DFT results

DD-PBE0 on HSE06 geometries predicts that an In atom occupying a Hf lattice site complexed with a S atom occupying an O lattice site in monoclinic hafnium oxide (charge 0, spin 1/2, on the O site with 3 Hf at a mean 2.08 Å, about C1 symmetry, nucleus: O with 4 Hf at 2.15 to 2.24 Å, 2.85 Å from the atom with the most spin) (remark: this charge is never the stable one) has a ¹⁷O A_iso of -12.1 MHz, an A_dip(¹⁷O) (A∥ = A_iso + 2A_dip) of -5.94 MHz, a quadrupolar coupling constant χ of oxygen-17 of -0.61 MHz and a net spin within the atom's Voronoi cell of 0.039 electrons.
hybrid DFT (HSE06) predicts that a Fe atom occupying a Zr lattice site in monoclinic zirconia (P21/c) (charge -2, spin 2, about C1 symmetry, nucleus: O with 3 Zr at 2.10 to 2.18 Å, 2.47 Å from the atom with the most spin) has a ¹⁷O A_iso of -4.72 MHz, an A_dip(¹⁷O) (A∥ = A_iso + 2A_dip) of -1.30 MHz, a quadrupolar coupling constant χ of oxygen-17 of 1.35 MHz, a quadrupole asymmetry parameter of 0.57, a net spin within the atom's Voronoi cell of 0.022 electrons and a s-projected spin magnetization within the atom's PAW sphere of 0.002 electrons.